Computed values

hybrid DFT (HSE06) run on diamond-cubic Ge, C_i, at the measured lattice, charge +1, spin 1/2, about C2v symmetry finished: total carbon spin population = 0.67 electrons, total germanium spin population = 0.33 electrons
hybrid DFT (HSE06) run on m-HfO2, Lu_Hf-C_O complex, charge 0, spin 1/2, on the O site with 3 Hf at a mean 2.08 Å, about C1 symmetry finished: total carbon spin population = 0.72 electrons, total hafnium spin population = 0.07 electrons, total lutetium spin population = 0.00 electrons, total oxygen spin population = 0.21 electrons
DD-PBE0 on HSE06 geometries run on 4H-SiC in P63mc, Ir_Si, 4H polytype, charge -2, spin 3/2, on the hexagonal site of Si, about C3v symmetry finished: total carbon spin population = 1.13 electrons, total iridium spin population = 1.20 electrons, total silicon spin population = 0.67 electrons
r2SCAN on HSE06 geometries run on ordered Hf0.5Zr0.5O2 in Pc, F_O-C_O complex, polar orthorhombic phase, Hf and Zr in alternate (001) planes, charge -2, spin 1/2, on the O site with 1 Hf and 2 Zr at a mean 2.11 Å and the O site with 2 Hf and 2 Zr at a mean 2.19 Å, about C1 symmetry finished: total carbon spin population = 0.00 electrons, total fluorine spin population = 0.02 electrons, total hafnium spin population = 0.14 electrons, total oxygen spin population = 0.29 electrons, total zirconium spin population = 0.56 electrons
DD-PBE0 on HSE06 geometries run on diamond (C), O_C-Ge_C complex, charge +1, spin 1/2, about Cs symmetry finished: total carbon spin population = 0.90 electrons, total germanium spin population = 0.01 electrons, total oxygen spin population = 0.09 electrons